First-principles data

compound; symmetry; system; functional; remark; result; experiment
VSnO₂(112̄0) surface; R3̄m, #166; 9.1 Å film; HSE03; -; maximum site-projected spin moment 1.960 μB; -
V₂W₅Mo₅; C2/m, #12; neutral Va_Mo defect (site 3 of 3), 36-atom cell, from the pure elements; HSE06; doubtful: it includes the strain energy of another functional's geometry; formation energy E_f 4.57 eV; -
Ga3Al2P3Sb2; Cm; As substituting for P (site 2 of 2), 1 in 9; r2SCAN; -; energy of substitution 0.10 eV; -
K₃Ta₂PbO₉; P3̄m1, #164; neutral Taᵢ defect, 30-atom cell; r2SCAN; -; largest displacement of a host atom 1.957 angstrom; -
Ge₃Si₁₃; Pmm2, #25; neutral v_Si defect (site 9 of 9), 32-atom cell, Ge-rich; PBEsol; -; formation energy E_f 2.95 eV; -
TiNb₂Mo₃; P4/mmm, #123; Ta_Nb defect, 1 in 8; r2SCAN+rVV10; -; energy of substitution -0.11 eV; -
HfZr₄Se₇Te₃; P3m1, #156; neutral Hf_Zr defect (site 2 of 4), 45-atom cell, from the pure elements; r2SCAN+D3(BJ)+SOC; doubtful: it includes the strain energy of another functional's geometry; formation energy E_f 0.15 eV; -
strontium pyrovanadate(110) surface; C2/m, #12; 11.8 Å film; r2SCAN; -; E_vac − E_VBM 6.36 eV; -
GaBAsSb; Pmm2; neutral Ga-on-Sb antisite, 32-atom cell, from the pure elements; vdW-DF-C09; doubtful: it includes the strain energy of another functional's geometry; formation energy E_f -0.37 eV; -
WAu₅Pd₂; Fmmm, #69; -; r2SCAN; -; density of states within about 0.4 eV of the Fermi energy 0.622 states/eV per atom; -
Nb₂MoRu; Fm3̄m, #225; neutral Nᵢ defect, 32-atom cell; OFR2; -; density of states within about 0.4 eV of the Fermi energy 0.516 states/eV per atom; -
Ba₃Mg₂(110) surface; P4/mmm, #123; 12.1 Å film; r2SCAN; -; density of states within about 0.2 eV of the Fermi energy 1.179 states/eV per atom; -
YScAu2Ge2; P3m1; Ni substituting for Au (7-fold site), 1 in 8; BEEF-vdW; -; density of states within about 0.4 eV of the Fermi energy 0.202 states/eV per atom; -
Ti₅WZn₂(100) surface; I4/mmm, #139; 9.0 Å film; BEEF-vdW; doubtful: it includes the strain energy of another functional's geometry; surface formation energy 1.97 J m-2; -
Pb₂Ti₃O₈(110) surface; C2/m, #12; 5.3 Å film; HSE06; -; calculated band gap 4.20 eV; -
Cd₂Mn₃O₈(110) surface; C2/m, #12; 5.0 Å film; HSE06; not the ground state; surface formation energy 1.09 J m-2; -
Rh₅Pt₂; I4/mmm, #139; neutral v_Rh defect (site 1 of 3), 35-atom cell, Rh-rich; PBEsol; -; formation energy E_f 2.19 eV; -
AuTeH; P1̄, #2; neutral v_Te defect, 36-atom cell; rVV10; -; "mean outward displacement of first-shell atoms from the defect site -0.115 angstrom; largest displacement of a host atom 1.352 angstrom"; -
Nb₃W₄Mo₄(110) surface; C2/m, #12; 8.9 Å film; r2SCAN+D3(BJ); doubtful: it includes the strain energy of another functional's geometry; surface formation energy 3.68 J m-2; -
AuAg(001) surface; Pmma, #51; 20.0 Å film; r2SCAN+rVV10+SOC; -; electron work function 5.03 eV; -
HfPt₂O₆(112̄0) surface; P3̄1m, #162; 10.4 Å film; HSE06; -; electron affinity (EA) 5.76 eV; -
tin disulfide; R3̄m, #166; freestanding sheet, 3 layers; HSE12s; -; calculated band gap 2.43 eV; SnS2 (P-3m1): band gap = 2.27 eV (monolayer)
La2Zn4Al3Si; C222; Au substituting for Zn (site 2 of 3), 1 in 12; AM05; doubtful: it includes the strain energy of another functional's geometry; energy of substitution -0.89 eV; -
ruthenium monoboride; P6₃/mmc, #194; -; PBEsol; -; "density of states within about 0.2 eV of the Fermi energy 0.248 states/eV per atom; mean magnitude of the group velocity on the Fermi surface 6.837 10⁵ m/s"; -
CrIr(100) surface; Pmma, #51; 12.5 Å film; vdW-DF-cx; doubtful: it includes the strain energy of another functional's geometry; surface formation energy 3.17 J m-2; -
Ba₂S; P4/nmm, #129; neutral v_Ba defect (13-fold site), 24-atom cell; r2SCAN; -; density of states within about 0.4 eV of the Fermi energy 0.805 states/eV per atom; -
Zr₂PdH₂; -; (100) slab, about 8 Å thick, with Br for the outermost H; HSE06; -; density of states within about 0.2 eV of the Fermi energy 0.502 states/eV per atom; -
CoPt5; P-62m; (10-10) surface, 8.2 Å film; HSE06; doubtful: it includes the strain energy of another functional's geometry; surface formation energy 1.68 J m-2; -
Sc₆RuTe₂; P31m, #157; Mo_Sc defect (11-fold site), 1 in 18; r2SCAN+SOC; -; density of states within about 0.4 eV of the Fermi energy 0.767 states/eV per atom; -
Bi₃Sb₂S; C2/m, #12; -; HSE06; -; density of states within about 0.4 eV of the Fermi energy 0.407 states/eV per atom; -
Ba₂HgIn; Immm, #71; -; optB88-vdW; -; density of states within about 0.4 eV of the Fermi energy 0.712 states/eV per atom; -
Ca₂ZrPd₉; P4/mmm, #123; neutral v_Pd defect (site 2 of 4), 24-atom cell, from the pure elements; PBEsol; -; formation energy E_f 0.98 eV; -